DFT results

DFT-PBE predicts that Ni2InSb (Pmn21) has a density of states within about 0.2 eV of the Fermi energy of 0.436 states/eV per atom.
DFT (LDA) gives PdPtS4 (P2/m) a density of states within about 0.2 eV of the Fermi energy of 0.240 states/eV per atom.
WC predicts that the (001) face of MoSi6W2 (C2/m) (17.9 Å thick film) has a density of states within about 0.2 eV of the Fermi energy of 0.344 states/eV per atom.
DFT-PBEsol gives the (100) surface of PtPdSi2 (Pmn21) (7.1 Å film) a density of states within about 0.2 eV of the Fermi energy of 0.380 states/eV per atom.
DFT-r2SCAN predicts that the (110) face of fluorite-type cobalt disilicide (Fm-3m) (9.4 Å thick film) has a density of states within about 0.2 eV of the Fermi energy of 0.517 states/eV per atom.
DFT-r2SCAN predicts that the (001) face of CN2Nb2V (I4/mmm) (20.0 Å thick film) has a density of states within about 0.2 eV of the Fermi energy of 0.521 states/eV per atom.
DFT (LDA) predicts that the (001) face of CrB-type vanadium monoboride (5.9 Å thick film) has a density of states within about 0.2 eV of the Fermi energy of 0.514 states/eV per atom.
DFT-r2SCAN gives the (0001) face of MoW4 (R-3m) (13.6 Å thick film) a density of states within about 0.2 eV of the Fermi energy of 0.538 states/eV per atom.
DFT-r2SCAN predicts that a (0001) surface slab of Au3La (film thickness ~7 Å) has a density of states within about 0.2 eV of the Fermi energy of 0.285 states/eV per atom.
DFT-PBE predicts that the (110) face of fcc titanium (11.5 Å thick film) has a density of states within about 0.2 eV of the Fermi energy of 1.515 states/eV per atom.
DFT (LDA) gives the (11-20) surface of ZrTiGe2 (P-6m2) (5.9 Å film) a density of states within about 0.2 eV of the Fermi energy of 0.712 states/eV per atom.
DFT-PBE gives the (100) face of HfO4W (I-4m2) (6.0 Å thick film) a density of states within about 0.2 eV of the Fermi energy of 0.426 states/eV per atom.
DFT-r2SCAN gives a sheet of PtSeTe (P3m1) (2 layers) a density of states within about 0.2 eV of the Fermi energy of 0.209 states/eV per atom.
DFT-r2SCAN predicts that the (110) face of GeSiTi (F222) (6.3 Å thick film) has a density of states within about 0.2 eV of the Fermi energy of 0.415 states/eV per atom.
WC predicts that the (10-10) face of MnBi (manganese bismuth) (P63/mmc) (3.7 Å thick film) has a density of states within about 0.2 eV of the Fermi energy of 0.473 states/eV per atom, a spin polarization near the Fermi level of -47.48 % and a maximum local spin moment of 3.761 μ_B.
DFT-PBEsol predicts that a (110) surface slab of Rh (rhodium) (thickness ≈ 13 Å, Ni substituted for the outermost Rh) has a density of states within about 0.2 eV of the Fermi energy of 1.549 states/eV per atom, a spin polarization near the Fermi level of -14.39 % and a maximum local spin moment of 0.477 μ_B.
DFT-PBE predicts that Ga2NP (R3m) has a density of states within about 0.2 eV of the Fermi energy of 0.078 states/eV per atom.
PBE+D3(BJ) predicts that the (10-10) face of Al3Cu2 (P-3m1) (7.2 Å thick film) (remark: doubtful: the k-mesh, or the interpolation on it, may be too coarse) has a density of states within about 0.2 eV of the Fermi energy of 0.408 states/eV per atom.
DFT-PBE predicts that the (001) face of MnP-type platinum monogermanide (Pnma) (6.2 Å thick film) (remark: doubtful) has a density of states within about 0.2 eV of the Fermi energy of 0.504 states/eV per atom.
DFT-PBE predicts that the (100) face of CuNi2Sn (Ama2) (8.5 Å thick film) has a density of states within about 0.2 eV of the Fermi energy of 0.656 states/eV per atom.
DFT-PBE predicts that Ga6NbTa (C2/m) has a density of states within about 0.2 eV of the Fermi energy of 0.179 states/eV per atom.
DFT (LDA) predicts that VS2 (vanadium disulfide) (P-3m1) has a density of states within about 0.2 eV of the Fermi energy of 0.681 states/eV per atom and a mean Fermi velocity ⟨vF⟩ of 3.454 10⁵ m/s.
RPBE predicts that the (010) face of AuCoSe4 (P21/c) (9.0 Å thick film) has a density of states within about 0.2 eV of the Fermi energy of 0.648 states/eV per atom.
DFT-PBEsol predicts that NiCu (Pm-3m) (remark: doubtful) has a density of states within about 0.2 eV of the Fermi energy of 1.215 states/eV per atom and a spin polarization near the Fermi level of -45.83 %.
revPBE predicts that the (100) face of HfO6Ta2 (I4/mmm) (3.5 Å thick film) has a density of states within about 0.2 eV of the Fermi energy of 0.188 states/eV per atom.
DFT-PBEsol gives a (001) surface slab of AuPd (~12 Å slab cut parallel to {111} of the cubic parent structure, with Ag occupying the outermost Pd sites) a density of states within about 0.2 eV of the Fermi energy of 0.394 states/eV per atom.
DFT-PBEsol gives the (101) face of Pb2Pd (I4/mcm) (4.4 Å thick film) a density of states within about 0.2 eV of the Fermi energy of 0.468 states/eV per atom.
DFT (LDA) predicts that a (10-10) surface slab of Zr (zirconium) (thickness ≈ 11 Å, Ti substituted for the outermost Zr) has a density of states within about 0.2 eV of the Fermi energy of 1.736 states/eV per atom and a maximum local spin moment of 0.000 μ_B.
optB88-vdW predicts that GeNbSi3W (Amm2) has a density of states within about 0.2 eV of the Fermi energy of 0.266 states/eV per atom.
PW91 gives wilkmanite (trinickel tetraselenide) (C2/m) a density of states within about 0.2 eV of the Fermi energy of 0.607 states/eV per atom.
RPBE gives the (100) surface of Mn2Fe2Co (C2/m) (5.7 Å film) a density of states within about 0.2 eV of the Fermi energy of 1.231 states/eV per atom, a spin polarization near the Fermi level of -0.62 % and a maximum local spin moment of 3.422 μ_B.
DFT-PBEsol gives the (11-20) surface of WSiC2 (R3m) (4.6 Å film) a density of states within about 0.2 eV of the Fermi energy of 0.436 states/eV per atom.